{"compound": "Ag3BSe3", "space_group": "R-3c", "method": "PBE", "heat of formation [eV/atom]": -0.05}